Calculated properties

Formula; Space group; System; experiment; Theory; Result
ScAg2Mg; Fm-3m, #225; in the ScAg2Al lattice; -; LDA; "density of states N(E) averaged over approximately EF ± 0.2 eV 0.603 states/eV per atom; avg. Fermi velocity vF 5.487 10⁵ m/s"
CoCuAl3; P3m1, #156; -; -; r2SCAN; "density of states N(E) averaged over approximately EF ± 0.2 eV 0.248 states/eV per atom; Hill shear modulus 93.54 GPa; Young's modulus E in the Hill approximation 228.3 GPa; C11 255.5 GPa; C12 81.80 GPa; C13 62.37 GPa"
CsCl-type RhAl; -; -1% [111] uniaxial strain; -; r2SCAN; "density of states N(E) averaged over approximately EF ± 0.2 eV 0.234 states/eV per atom; avg. Fermi velocity vF 5.682 10⁵ m/s; free-carrier plasma energy averaged over all directions 4.985 eV; intraband plasma frequency ωp (E ∥ ab) 4.992 eV; c-axis unscreened plasma energy 4.971 eV; (ρλ)_avg over directions 17.23 10⁻¹⁶ Ω m²"
TiWCuAl; F-43m, #216; -; -; PBEsol; "density of states N(E) averaged over approximately EF ± 0.2 eV 0.877 states/eV per atom; avg. Fermi velocity vF 2.206 10⁵ m/s; Hill shear modulus 42.47 GPa; Young's modulus E in the Hill approximation 117.3 GPa; C11 193.0 GPa; C12 150.1 GPa"
Y2C; R-3m, #166; -; -; PBE; "density of states N(E) averaged over approximately EF ± 0.2 eV 0.922 states/eV per atom; avg. Fermi velocity vF 2.185 10⁵ m/s; free-carrier plasma energy averaged over all directions 2.602 eV; intraband plasma frequency ωp (E ∥ ab) 2.914 eV; c-axis unscreened plasma energy 1.823 eV; (ρλ)_avg over directions 17.70 10⁻¹⁶ Ω m²"
Pb; Fm-3m; at 1 GPa; -; r2SCAN+rVV10; "density of states N(E) averaged over approximately EF ± 0.2 eV 0.466 states/eV per atom; avg. Fermi velocity vF 15.16 10⁵ m/s"
fluorite-type CoSi2; Fm-3m, #225; -; plasma energy = 5.8 eV (optical); PBEsol; "density of states N(E) averaged over approximately EF ± 0.2 eV 0.339 states/eV per atom; avg. Fermi velocity vF 7.552 10⁵ m/s; free-carrier plasma energy averaged over all directions 6.495 eV; (ρλ)_avg over directions 9.138 10⁻¹⁶ Ω m²"
Ti4V2CN; P-3m1; -; -; r2SCAN; density of states N(E) averaged over approximately EF ± 0.2 eV 1.053 states/eV per atom